According to PBEsol ΔSCF on r²SCAN+rVV10 geometries, a Cl atom (bonded to Hf) of intact adsorbed HfCl4 on anatase TiO2(001) hydroxylated to 4.7 terminal OH groups/nm² (surface coverage 0.78 nm⁻²) (remark: its lab check passed, but had no case like this; the real surface's full reconstruction is left out) has a Cl 2p3/2 binding energy (referenced to the vacuum level of the adsorbate-free surface, calibrated to one measured line) of 204.13 eV.
According to HSE06 ΔSCF on r²SCAN+rVV10 geometries, a Cl atom (bonded to Cu of the surface) of reacted SiH2Cl2 (split into ClH2Si (on Cu and O) and Cl (on Cu)) on bare (111) face of Cu2O (surface coverage 0.81 nm⁻²) (remark: its lab check passed, but had no case like this; another termination may be more stable; the surface is metastable, as it has a lower form; includes a rearrangement of the slab; other products may be lower) has a Cl 2p3/2 binding energy (referenced to the vacuum level of the adsorbate-free surface, calibrated to one measured line) of 203.33 eV.
According to r²SCAN ΔSCF on r²SCAN+rVV10 geometries, a Cl atom (in Cl3Si; bonded to Si, and to W of the surface; one of 2 alike) of the adsorbed product of the step SiCl4 → SiCl3* + Cl* on clean (110) surface of tungsten (surface coverage 0.88 nm⁻²) (remark: its lab check passed, but had no case like this; the product may have lower forms) has an EB(Cl 2p3/2) (EF = 0, calibrated to one experimental line) of 199.28 eV.
According to RPBE ΔSCF on r²SCAN+rVV10 geometries, a Cl atom (bonded to Ge, and to Ir of the surface) of intact adsorbed GeCl4 on Ir(111) with one fcc-bound O atom per four top-layer Ir atoms (2×2 periodicity) (surface coverage 0.98 nm⁻²) (remark: its lab check passed, but had no case like this; at best metastable, as a reacted form is lower) has an EB(Cl 2p3/2) (EF = 0, calibrated to one experimental line) of 198.31 eV.
At the r²SCAN ΔSCF on r²SCAN+rVV10 geometries level, a Cl atom (in CH3AlCl; bonded to Al) of reacted AlMe2Cl (split into CH3AlCl2 (with Cl from the slab, on Cl) and CH3 (on Si)) on (101) face of alpha-cristobalite (SiO2) bearing 4.9 chlorine atoms per square nanometer (surface coverage 0.61 nm⁻²) (remark: its lab check passed, but had no case like this; other products may be lower) shows a Cl 2p3/2 binding energy (referenced to the vacuum level of the adsorbate-free surface, calibrated to one measured line) of 204.68 eV.
At the PBEsol ΔSCF on r²SCAN+rVV10 geometries level, a Cl atom (in Cl3Ti; bonded to Ti, and to 2 Y of the surface; one of 2 alike) of the adsorbed product of the step O-H* + TiCl4 → O-TiCl3* + HCl on hydroxylated bixbyite Y2O3(111), with 3.1 bridging OH per nm² (coverage 0.52 per nm²) (remark: its lab check passed, but had no case like this; the product may have lower forms) shows a Cl 2p3/2 binding energy (referenced to the vacuum level of the adsorbate-free surface, calibrated to one measured line) of 202.74 eV.
According to r²SCAN ΔSCF on r²SCAN+rVV10 geometries, a Cl atom (bonded to Zr; one of 4 alike) of intact adsorbed ZrCl4 on amorphous Si2N2O terminated with 1.7 NH2, 3.4 OH and 3.4 NH per nm² (surface coverage 0.85 nm⁻²) (remark: its lab check passed, but had no case like this; one small patch, and a learned potential made the glass; the surface is metastable, as it has a lower form) has a Cl 2p3/2 binding energy (referenced to the vacuum level of the adsorbate-free surface, calibrated to one measured line) of 203.63 eV.
According to RPBE ΔSCF on r²SCAN+rVV10 geometries, a Cl atom (bonded to Ta) of intact adsorbed TaCl5 on clean c-TaN(100) with a distorted structure (surface coverage 0.65 nm⁻²) (remark: its lab check passed, but had no case like this; the thin slab distorts; the surface is metastable, as it has a lower form; the slab is probably too thin, so it may be 0.4 eV off; a charge-transfer final state, so the main line may lie higher) has an EB(Cl 2p3/2) (EF = 0, calibrated to one experimental line) of 197.82 eV.
According to HSE06 ΔSCF on r²SCAN+rVV10 geometries, a Cl atom (in AlCl2; bonded to Al; accepting an H bond from O; one of 2 alike) of the adsorbed product of the step O-H* + AlCl3 → O-AlCl2* + HCl on hydroxylated (0001) slab of hexagonal La2O3 (OH coverage: 10.0 nm⁻²) (surface coverage 0.83 nm⁻²) (remark: its lab check passed, but had no case like this; one of several forms of this termination; the surface is metastable, as it has a lower form; the product may have lower forms; a little less sure, as it converged slowly) has a Cl 2p3/2 binding energy (referenced to the vacuum level of the adsorbate-free surface, calibrated to one measured line) of 203.01 eV.
At the HSE06 ΔSCF on r²SCAN+rVV10 geometries level, a Cl atom (bonded to As and In of the surface) of reacted ClF3 (split into Cl (on As and In), F (on Ga), F (on In) and F (on Ga and In)) on bare (110) face of In0.5Ga0.5As (surface coverage 0.69 nm⁻²) (remark: its lab check passed, but had no case like this; the alloy is an ordered stand-in; other products may be lower) shows a Cl 2p3/2 binding energy (referenced to the vacuum level of the adsorbate-free surface, calibrated to one measured line) of 203.77 eV.
At the HSE06 ΔSCF on r²SCAN+rVV10 geometries level, a Cl atom (bonded to N of the surface) of reacted Cl2 (split into Cl (on N) and Cl (on Ga)) on bare GaN(10-10) (coverage 1.01 per nm²) (remark: its lab check passed, but had no case like this; other products may be lower; less sure, as electrons probably drifted into a level that the hole pulls down) shows a Cl 2p3/2 binding energy (referenced to the vacuum level of the adsorbate-free surface, calibrated to one measured line) of 205.19 eV.
At the r²SCAN ΔSCF on r²SCAN+rVV10 geometries level, a Cl atom (in Cl3Si; bonded to Si, and to Hf of the surface) of the adsorbed product of the step SiCl4 → SiCl3* + Cl* on clean (-111)-oriented monoclinic HfO2 surface (surface coverage 0.76 nm⁻²) (remark: its lab check passed, but had no case like this; the product may have lower forms) shows a Cl 2p3/2 binding energy (referenced to the vacuum level of the adsorbate-free surface, calibrated to one measured line) of 205.63 eV.
According to r²SCAN ΔSCF on r²SCAN+rVV10 geometries, a Cl atom (bonded to 3 Ta of the surface) of the adsorbed product of the step WCl5 → WCl4* + Cl* on bare Ta(110) (coverage 0.81 per nm²) (remark: its lab check passed, but had no case like this; the product may have lower forms) has an EB(Cl 2p3/2) (EF = 0, calibrated to one experimental line) of 199.81 eV.
At the PBEsol ΔSCF on r²SCAN+rVV10 geometries level, a Cl atom (bonded to 2 Zn of the surface) of reacted SiMe3Cl (split into C3H9Si (on F) and Cl (on Zn)) on ZnO(10-10) (wurtzite), fluorinated, 11.9 F per square nanometre (surface coverage 0.75 nm⁻²) (remark: its lab check passed, but had no case like this; the surface is metastable, as it has a lower form; other products may be lower) shows a Cl 2p3/2 binding energy (referenced to the vacuum level of the adsorbate-free surface, calibrated to one measured line) of 205.10 eV.
At the r²SCAN ΔSCF on r²SCAN+rVV10 geometries level, a Cl atom (bonded to Cl) of intact adsorbed Cl2 on amorphous Al2O3 bearing 7.2 fluorine atoms per square nanometer (surface coverage 0.90 nm⁻²) (remark: its lab check passed, but had no case like this; one small patch, and a learned potential made the glass; the surface is metastable, as it has a lower form; less sure, as electrons probably drifted into a level that the hole pulls down) shows a Cl 2p3/2 binding energy (referenced to the vacuum level of the adsorbate-free surface, calibrated to one measured line) of 207.29 eV.
At the PBEsol ΔSCF on r²SCAN+rVV10 geometries level, a Cl atom (bonded to Al; accepting an H bond from O) of intact adsorbed AlMe2Cl on (10-10)-oriented AlN whose outermost Al atoms each carry one OH and whose outermost N atoms each carry one H (surface coverage 1.08 nm⁻²) (remark: its lab check passed, but had no case like this; the surface is metastable, as it has a lower form) shows a Cl 2p3/2 binding energy (referenced to the vacuum level of the adsorbate-free surface, calibrated to one measured line) of 203.43 eV.
According to HSE06 ΔSCF on r²SCAN+rVV10 geometries, a Cl atom (bonded to Mo; one of 2 alike) of intact adsorbed MoOCl4 on hydroxylated monoclinic ZrO2(-111) surface (4.5 bridging OH/nm²) (surface coverage 0.75 nm⁻²) (remark: its lab check passed, but had no case like this; a bond of the surface opens) has a Cl 2p3/2 binding energy (referenced to the vacuum level of the adsorbate-free surface, calibrated to one measured line) of 202.92 eV.
According to PBEsol ΔSCF on r²SCAN+rVV10 geometries, a Cl atom (bonded to B, and to Co of the surface; one of 3 alike) of intact adsorbed BCl3 on bare Co(0001) (coverage 1.19 per nm²) (remark: its lab check passed, but had no case like this; at best metastable, as a reacted form is lower) has an EB(Cl 2p3/2) (EF = 0, calibrated to one experimental line) of 199.17 eV.
At the r²SCAN ΔSCF on r²SCAN+rVV10 geometries level, a Cl atom (bonded to 2 In of the surface) of reacted SiCl4 (split into Cl3Si (on O) and Cl (on In)) on C-type (bixbyite) In2O3(111) without adsorbates (surface coverage 0.56 nm⁻²) (remark: its lab check passed, but had no case like this; other products may be lower) shows a Cl 2p3/2 binding energy (referenced to the vacuum level of the adsorbate-free surface, calibrated to one measured line) of 203.36 eV.
According to HSE06 ΔSCF on r²SCAN+rVV10 geometries, a Cl atom (bonded to Si; Cl-Si 2.20 Å) of intact adsorbed Si2Cl6 on bare Si0.5Ge0.5(100), with buckled dimers (p(2×2)) (coverage 0.82 per nm²) (remark: its lab check passed, but had no case like this; one random arrangement of the alloy; at best metastable, as a reacted form is lower) has a Cl 2p3/2 binding energy (referenced to the vacuum level of the adsorbate-free surface, calibrated to one measured line) of 203.11 eV.
According to HSE06 ΔSCF on r²SCAN+rVV10 geometries, a Cl atom (bonded to Cl, and to Ga of the surface) of intact adsorbed Cl2 on bare (110) face of GaAs (surface coverage 0.74 nm⁻²) (remark: its lab check passed, but had no case like this; at best metastable, as a reacted form is lower; less sure, as electrons probably drifted into a level that the hole pulls down) has a Cl 2p3/2 binding energy (referenced to the vacuum level of the adsorbate-free surface, calibrated to one measured line) of 204.02 eV.
According to r²SCAN ΔSCF on r²SCAN+rVV10 geometries, a Cl atom (bonded to W) of intact adsorbed WOCl4 on clean CoSi2(111) surface with Si–Co–Si trilayer termination (surface coverage 0.91 nm⁻²) (remark: its lab check passed, but had no case like this; partly dissociated, with a bond stretched by over 18%; at best metastable, as a reacted form is lower; a charge-transfer final state, so the main line may lie higher) has an EB(Cl 2p3/2) (EF = 0, calibrated to one experimental line) of 198.03 eV.
According to PBEsol ΔSCF on r²SCAN+rVV10 geometries, a Cl atom (bonded to Al; accepting an H bond from N, accepting 2 H bonds from O) of intact adsorbed AlMe2Cl on Si3N4(0001) (β phase, OH: 6.0 nm⁻², NH: 6.0 nm⁻²) (surface coverage 0.67 nm⁻²) (remark: its lab check passed, but had no case like this; the surface is metastable, as it has a lower form; a bond of the surface opens) has a Cl 2p3/2 binding energy (referenced to the vacuum level of the adsorbate-free surface, calibrated to one measured line) of 203.86 eV.
According to r²SCAN ΔSCF on r²SCAN+rVV10 geometries, a Cl atom (bonded to P) of intact adsorbed PCl3 on bare Ru(0001) (coverage 0.99 per nm²) (remark: its lab check passed, but had no case like this; at best metastable, as a reacted form is lower) has an EB(Cl 2p3/2) (EF = 0, calibrated to one experimental line) of 199.09 eV.
According to RPBE ΔSCF on r²SCAN+rVV10 geometries, a Cl atom (in Cl3Si; bonded to Si) of reacted SiCl4 (split into Cl3Si (on Cu) and Cl (on Cu)) on clean (100) surface of copper (surface coverage 0.99 nm⁻²) (remark: its lab check passed, but had no case like this; other products may be lower) has an EB(Cl 2p3/2) (EF = 0, calibrated to one experimental line) of 199.25 eV.
At the r²SCAN ΔSCF on r²SCAN+rVV10 geometries level, a Cl atom (bonded to W) of intact adsorbed WCl5 on clean C54-TiSi2(001) (surface coverage 0.64 nm⁻²) (remark: its lab check passed, but had no case like this; the thin slab distorts; the surface is metastable, as it has a lower form; at best metastable, as a reacted form is lower; a charge-transfer final state, so the main line may lie higher) shows an EB(Cl 2p3/2) (EF = 0, calibrated to one experimental line) of 197.35 eV.
According to HSE06 ΔSCF on r²SCAN+rVV10 geometries, a Cl atom (bonded to Hf, and to Ta of the surface) of intact adsorbed HfCl4 on amorphous Ta2O5 with 4.7 OH per nm² (coverage 0.79 per nm²) (remark: its lab check passed, but had no case like this; one small patch, and a learned potential made the glass; the surface is metastable, as it has a lower form) has a Cl 2p3/2 binding energy (referenced to the vacuum level of the adsorbate-free surface, calibrated to one measured line) of 203.37 eV.
At the HSE06 ΔSCF on r²SCAN+rVV10 geometries level, a Cl atom (in Cl3Si; bonded to Si, and to Si of the surface) of reacted SiCl4 (split into Cl3Si (on C and Si) and Cl (on Si)) on 4H-SiC (11-20), clean (surface coverage 0.93 nm⁻²) (remark: its lab check passed, but had no case like this; other products may be lower) shows a Cl 2p3/2 binding energy (referenced to the vacuum level of the adsorbate-free surface, calibrated to one measured line) of 206.08 eV.
According to HSE06 ΔSCF, an added Cl atom (bonded to 1 Zr at 2.45 Å and 2 Hf at 2.52 to 2.84 Å; 0.6 Å into the orthorhombic Hf0.5Zr0.5O2 from the interface) at an O vacancy with added Cl (charge -1; 0.6 Å into the orthorhombic Hf0.5Zr0.5O2 from the interface) in a stack of interface model of orthorhombic Hf0.5Zr0.5O2(100) on a-SiO2 (remark: atoms' shifts narrowly missed their lab check; one small model of the interface; the alloy is an ordered stand-in) has a core-level Cl 2p3/2 binding energy (from the valence band maximum of orthorhombic Hf0.5Zr0.5O2, calibrated to one measured line) of 195.94 eV.